ωB97X gives Mg2CdO3 (C2/c) a volume of 10.9 Å³/atom.
MACE-MPA-0 (machine-learned potential) gives BaAg2Al (P6_3/mmc) a volume of 27.1 Å³/atom.